First-principles data

According to r²SCAN, PdZnPb₂O₆ (#146) (at the lattice parameters of CuZnPb₂O₆) has a computed smallest direct gap of 0.570 eV. At the PBEsol level, 15R-ZnS (R3m) (+1.12% shear strain between [1-100] and [0001]) shows a mean distance to the nearest neighbour of 2.319 Å, a shortest distance from S to its first shell of neighbours of 2.317 Å and a longest distance from S to its first shell of neighbours of 2.325 Å. According to LDA, Os4GeSi3 (R3) has a computed band gap of 0.4 eV. According to PBE, an atomically thin sheet of MoS₃ (molybdenum trisulfide) (uniaxial ε = -0.75% along the shortest lattice translation) has a lattice constant a of 4.398 Å, a mean distance to the nearest neighbour of 2.193 Å, a shortest distance from S to its first shell of neighbours of 2.113 Å and a longest distance from S to its first shell of neighbours of 2.842 Å. According to PBE, CaAu₂Si₂ (#139) has a formation energy of -0.5 eV/atom. According to PBE0@PBE, ordered LiTa₀.₅Nb₀.₅O₃ (#148) (under biaxial strain of +1.5% in the (0001) plane) has a computed band gap of 5.4 eV. At the AM05 level, rock-salt vanadium carbide (#225) shows an elastic constant C44 of 195.2 GPa, a Poisson's ratio (Hill average) of 0.220, a longitudinal speed of sound in a polycrystal of 10.24 km/s, a transverse speed of sound in a polycrystal of 6.136 km/s and an elastic Debye temperature of 980.6 K. In experiments on it, the Poisson's ratio is 0.22 (cubic). According to CHGNet 0.3.0 (machine-learned potential), W3Ag (Cmmm) (at 1.5 GPa) has a volume of 16 Å³/atom.